Computed values

clean cation-polar (A) GaAs(111)-2×2 surface, reaction Al(CH3)3(g) → Al(CH3)2* + CH3* (dissociative adsorption; Al(CH3)2 goes to the As atom and CH3 to the Ga atom) at two bonded surface atoms (bare Ga and bare As), 1.66 nm² cell by RPBE//r²SCAN+rVV10 (remark: r2SCAN+rVV10 missed its lab check on barriers) => transition-state energy relative to the adsorbed state 0.15 eV, ΔE‡ measured from the infinitely separated reactants 0.40 eV, reverse activation barrier Ea(rev) 0.54 eV, overall barrier height, largest energy difference between any state and a later, higher one 0.40 eV